1. amorphous ternary oxide containing gallium and zinc in a mole ratio of 5 to 1, Ga atom (neighbours O at 1.86, 1.87 and 1.88 Å; H at 1.55 Å; nearest metal Ga at 2.81 Å; 1.55 Å from the defect) at an O vacancy holding one H (charge +1; as H on metal; the missing O was bonded to 3 Ga; nearest metals Ga at 2.0 Å, Ga at 2.4 Å, Ga at 2.5 Å, Ga at 3.1 Å and Zn at 3.5 Å): HSE06 ΔSCF on r²SCAN geometries (remark: not checked against measurements; a learned potential made the glass; without the cell's charged background, about 0.2 eV higher per unit of positive charge) core-level Ga 2p binding-energy shift (relative to its element's mean in the defect-free film) -0.17 eV
2. alpha-germanium telluride, Hf at the Ge position: DD-RSH-CAM + a hydrogenic model with r²SCAN's band mass (remark: spin-orbit coupling matters here, and is left out; less sure for a partly filled d or f shell; this method missed its lab check) transition level above valence band (+2/+1) 0.55 eV, transition level below conduction band (+2/+1) 0.00 eV, transition level above valence band (+1/0) 0.55 eV, transition level below conduction band (+1/0) 0.00 eV
3. single Ru adatom on the Ta(110) surface whose outermost layer is one-quarter Ga: DFT (PBEsol) (remark: the same calculation in r2SCAN+rVV10 missed its lab check on metal adatoms; the added element's arrangement is assumed) adsorption energy from the free atom (negative if bound) -7.553 eV
4. SiMe3(OMe) adsorbed on bare θ-TaN(0001), ending in Ta, coverage 1.12 per nm², intact: rev-vdW-DF2 (remark: the surface is metastable, as it has a lower form; at best metastable, as a reacted form is lower in r2SCAN+rVV10) shortest bond from adsorbate O to surface Ta 2.29 Å